When Al₃GaP₃Sb [Cm] (under uniaxial strain of -3% in the [010] direction, other dimensions fixed) is calculated with HISS, the calculated smallest direct gap is 1.219 eV, the energy relative to the unstrained cell is 10.07 meV/atom and the uniaxial stress, positive in tension is -4.960 GPa.
We ran optB88-vdW on AsBrS [P1̄] (2 GPa) and found that its calculated smallest direct gap is 1.450 eV.